First-principles data

r2SCAN+rVV10 run on BiPdSr (P6̄m2, no. 187) finished: unscreened plasma energy of the conduction electrons = 4.58 eV, minimum unscreened plasma energy over polarizations = 4.39 eV, ħω of the lowest plasmon = 1.67 eV, width of the transparent region above the plasmon frequency = 0.52 eV, solar absorptance at zero transmittance = 47 %, visible light transmission (VLT) through a 10 nm film = 38 %
r2SCAN run on NaCa3IrO6 (R-3c), 193Ir Mössbauer spectrum finished: iridium isomer shift referenced to metallic iridium = 0.13 mm/s
r2SCAN run on Mg₄CaS₅ (C2/m, no. 12) finished: band gap pressure coefficient = -28.2 meV/GPa, calculated band gap volume deformation potential = 2.10 eV, incompressibility K = 74.2 GPa
r2SCAN run on Y2Zn3Ga (Pmm2) finished: volume = 20 Å³/atom
r2SCAN run on Sn₂Am₂O₇ (Fd3̄m, no. 227) finished: average partial charge on americium by Bader partitioning = 2.11 e, average partial charge on tin by Bader partitioning = 2.57 e, average partial charge on oxygen by Bader partitioning = -1.34 e
r2SCAN run on AlMn₆Si (P4/mmm, no. 123) finished: elastic stiffness constant C11 = 163 GPa, elastic stiffness constant C12 = 77.9 GPa, elastic stiffness constant C13 = 68.8 GPa, elastic stiffness constant C33 = 200 GPa, elastic stiffness constant C44 = 111 GPa, elastic stiffness constant C66 = 104 GPa
r2SCAN run on CoScLuSi₂ (C2/m, no. 12) finished: site-resolved magnetic moment (Sc) = 0.06 μ_B
HSE06 run on V₆Cu₂O₁₅ (P1̄, no. 2) finished: calculated band gap in one spin channel = 1.72 eV